Computed values

compound & theory & remark & result & experiment \\
\hline
NiS(112̄0) grown on ZnCN₂(110) & r²SCAN+rVV10 & this method failed a lab check: work of separation & work of interfacial separation 0.52 J/m^2 & - \\
GaN(101̄0) contacted by ScAu & r²SCAN with HSE06 band edges & this method failed its lab check & Schottky barrier height for electrons 0.24 eV; Schottky barrier height for holes 2.91 eV & - \\
Al₀.₅Hf₀.₅O₁.₂₇N₀.₃₂/InSb & r²SCAN with hybrid band edges & a learned potential made the glass; this method failed its lab check & CBM of the insulator relative to the semiconductor 2.997 eV; VBM of the semiconductor relative to the insulator 2.497 eV & - \\
MgPd(100) grown on BaMoO₄(001) & r²SCAN+rVV10 & this method failed a lab check: work of separation & work of interfacial separation 0.76 J/m^2 & - \\
amorphous TiO2 on GaN & r²SCAN with hybrid band edges & a learned potential made the glass & VBM of the semiconductor relative to the insulator 0.924 eV & the interface of GaN with TiO2: valence band offset 0.09 eV (GaN's edge is the higher, oxidised Ti film, XPS) \\
Nb₂AlC(0001) grown on Ti₅Al₂C₃(0001) & r²SCAN+rVV10 & - & work of interfacial separation 5.13 J/m^2; shortest nearest-neighbor distance across the interface 2.87 Å; ΔΦ (film relative to the substrate) 0.59 eV & - \\
LaScO₃(100) grown on InGaSb₂(100) [zincblende (110)] & r²SCAN+rVV10 & - & work of interfacial separation 0.47 J/m^2; shortest nearest-neighbor distance across the interface 2.23 Å; dipole potential step across the interface -0.85 eV & - \\
BaAg₂(011) on top of MgF₂(100) & r²SCAN+rVV10 with HSE06 band edges & this method failed a lab check: a barrier's change between two metals on one substrate & Schottky barrier height for electrons 1.15 eV; Schottky barrier height for holes 8.48 eV & - \\